crystal, space group, theory, formation energy from the elements [eV per atom]
Ra2NiTe3O12, R-3m, r2SCAN+U, -1.72
K2BiScSe4, P2/m, r2SCAN+rVV10, -1.40
Pd5Pt5Zn2, C2/m, r²SCAN, -0.25
CaWO4·2H2O, C2/c, r2SCAN+rVV10, -1.93
Cr6GaGe, Pm-3, r²SCAN, 0.03
Sr2NiCuGe4, Amm2, r²SCAN, -0.50
Fe2RhPt, P4/mmm, r²SCAN, -0.26
LiAg2AsO4, I-4, r²SCAN, -1.19
CsLiMo3O10, Pnma, r²SCAN, -2.21
Ca2Cu3, Immm, r²SCAN, -0.10
Fe2Al, I41/amd, r²SCAN, -0.18
RuRh4Pt5, P4/mmm, r²SCAN, -0.01
Ag5AsO6, C2/m, r²SCAN, -0.48
Mg2NiCu3, R-3m, r²SCAN, -0.14
LaTiPd6, P4/mmm, r²SCAN, -0.71
BaMg2Au2, I4/mmm, r²SCAN, -0.65
YCoPdSi2, I-4m2, r²SCAN, -0.84
Ba6Te5, C2/m, r2SCAN+rVV10, -1.88
SrTaO2N, Ama2, r²SCAN, -2.68
PmBr2Cl, Cmcm, r2SCAN+rVV10, -2.36
RaLa2ZnO5, I4/mcm, r²SCAN, -3.03
Ag2CoMnCl6, R3, r2SCAN+U, -1.03
Ca5Al, Pnma, r²SCAN, -0.07
Y3In3Al2, Cmcm, r²SCAN, -0.55